## hydroxylated α-Al2O3(1-102), with 4.1 terminal OH and 4.1 bridging OH per nm², after adsorbing 3.3 HCl per nm², 1.22 nm² cell
r2SCAN+rVV10 results
remark: the starting surface has a lower form
Q_Bader (mean, before modification) of surface O that ends up bonded to 1 added H: -1.70 e
post-modification mean Bader charge of surface O bound to 1 added H: -1.52 e
mean d(O–Al) of intact back bonds, pre-modification, surface O receiving 1 added H: 1.853 Å
mean interatomic distance along intact O–Al back bonds in the modified surface, for surface O binding 1 added H: 1.963 Å

## GaAs(110) surface carrying 4.4 adsorbed hydrogen atoms per nm², with no adsorbates beforehand, 1.35 nm² surface cell
r2SCAN+rVV10 results
Q_Bader (mean, before modification) of surface As that ends up bonded to 1 added H: -0.63 e
post-modification mean Bader charge of surface As bound to 1 added H: -0.32 e
mean d(As–Ga) of intact back bonds, pre-modification, surface As receiving 1 added H: 2.435 Å
mean interatomic distance along intact As–Ga back bonds in the modified surface, for surface As binding 1 added H: 2.451 Å

## Cu(100) surface carrying 15.8 adsorbed fluorine atoms per nm², with no termination before adsorption, 1.01 nm² surface cell
r2SCAN+rVV10 results
remark: a rebuilt layer, which a real surface needn't reach
Q_Bader (mean, before modification) of surface Cu that ends up bonded to 2 added F: -0.02 e
post-modification mean Bader charge of surface Cu bound to 2 added F: 0.43 e
mean d(Cu–Cu) of intact back bonds, pre-modification, surface Cu receiving 2 added F: 2.500 Å
mean interatomic distance along intact Cu–Cu back bonds in the modified surface, for surface Cu binding 2 added F: 2.524 Å

## amorphous Si2N2O functionalized with 1.7 NH2, 3.4 OH and 3.4 NH nm⁻², plus 5.1 adsorbed HCl nm⁻², 1.18 nm² surface cell
r2SCAN+rVV10 results
remark: a rebuilt layer, which a real surface needn't reach; one patch of a glass that a learned potential made; the starting surface has a lower form
mean Bader charge before the modification, lifted surface N bonded to 2 H of the added atoms: -1.59 e
final mean Bader charge on lifted surface N with 2 bonds to added H: -1.13 e

## Au(100) surface carrying 8.9 adsorbed sulfur atoms per nm², with no termination before adsorption, 1.34 nm² surface cell
r2SCAN+rVV10 results
remark: a rebuilt layer, which a real surface needn't reach
Q_Bader (mean, before modification) of surface Au that ends up bonded to 1 added S: 0.01 e
post-modification mean Bader charge of surface Au bound to 1 added S: 0.08 e
mean d(Au–Au) of intact back bonds, pre-modification, surface Au receiving 1 added S: 2.896 Å
mean interatomic distance along intact Au–Au back bonds in the modified surface, for surface Au binding 1 added S: 2.932 Å

## initially clean α-MoO3(010) surface after adsorption of 7.0 HBr molecules per nm², 1.29 nm² surface cell
r2SCAN+rVV10 results
remark: a rebuilt layer, which a real surface needn't reach; the slab may be too thin
Q_Bader (mean, before modification) of surface O that ends up bonded to 1 added H: -1.13 e
post-modification mean Bader charge of surface O bound to 1 added H: -1.21 e
mean d(O–Mo) of intact back bonds, pre-modification, surface O receiving 1 added H: 1.938 Å
mean interatomic distance along intact O–Mo back bonds in the modified surface, for surface O binding 1 added H: 1.934 Å

## initially bare Si(111), with adatoms and rest atoms (2×2), after adsorbing 2.6 Br per nm², 1.53 nm² cell
r2SCAN+rVV10 results
Q_Bader (mean, before modification) of surface Si that ends up bonded to 1 added Br: 0.29 e
post-modification mean Bader charge of surface Si bound to 1 added Br: 0.57 e
mean d(Si–Si) of intact back bonds, pre-modification, surface Si receiving 1 added Br: 2.384 Å
mean interatomic distance along intact Si–Si back bonds in the modified surface, for surface Si binding 1 added Br: 2.387 Å

## initially bare Cu2O(111), after adsorbing 7.3 HCl per nm², 1.24 nm² cell
r2SCAN+rVV10 results
remark: a rebuilt layer, which a real surface needn't reach
Q_Bader (mean, before modification) of surface Cu that ends up bonded to 1 added Cl: 0.46 e
post-modification mean Bader charge of surface Cu bound to 1 added Cl: 0.54 e
mean length of the intact back bonds to Cu, O before the modification (surface Cu bonded to 1 Cl of the added atoms): 2.400 Å
mean length of the intact back bonds to Cu, O after the modification (surface Cu bonded to 1 Cl of the added atoms): 2.452 Å

## 4H-SiC(000-1), with one H on each top C atom, after adsorbing 6.1 HF per nm², 0.98 nm² cell
r2SCAN+rVV10 results
remark: a rebuilt layer, which a real surface needn't reach; on the hexagonally stacked one of this polytype's two terraces
Q_Bader (mean, before modification) of surface C that ends up bonded to 1 added H: -2.42 e
post-modification mean Bader charge of surface C bound to 1 added H: -1.71 e
mean d(C–Si) of intact back bonds, pre-modification, surface C receiving 1 added H: 1.877 Å
mean interatomic distance along intact C–Si back bonds in the modified surface, for surface C binding 1 added H: 1.863 Å

## GaN(10-10), with one NH2 on each top Ga and one H on each top N, after replacing 4.1 NH2 per nm² by F, 0.99 nm² cell
r2SCAN+rVV10 results
Q_Bader (mean, before modification) of surface Ga that ends up bonded to 1 added F: 1.69 e
post-modification mean Bader charge of surface Ga bound to 1 added F: 1.79 e
mean d(Ga–N) of intact back bonds, pre-modification, surface Ga receiving 1 added F: 1.954 Å
mean interatomic distance along intact Ga–N back bonds in the modified surface, for surface Ga binding 1 added F: 1.933 Å

## initially bare Rh(100), after adsorbing 7.0 H per nm², 1.15 nm² cell
r2SCAN+rVV10 results
remark: its electronic state is in doubt
Q_Bader (mean, before modification) of surface Rh that ends up bonded to 2 added H: -0.04 e
post-modification mean Bader charge of surface Rh bound to 2 added H: 0.09 e
mean d(Rh–Rh) of intact back bonds, pre-modification, surface Rh receiving 2 added H: 2.650 Å
mean interatomic distance along intact Rh–Rh back bonds in the modified surface, for surface Rh binding 2 added H: 2.667 Å

## initially bare anatase TiO2(001) surface at an adsorbed HF coverage of 1.6 nm⁻², 1.28 nm² surface cell
r2SCAN+rVV10 results
remark: a rebuilt layer, which a real surface needn't reach; the starting surface has a lower form
Q_Bader (mean, before modification) of surface Ti that ends up bonded to 1 added F: 2.29 e
post-modification mean Bader charge of surface Ti bound to 1 added F: 2.34 e
mean d(Ti–O) of intact back bonds, pre-modification, surface Ti receiving 1 added F: 1.884 Å
mean interatomic distance along intact Ti–O back bonds in the modified surface, for surface Ti binding 1 added F: 1.910 Å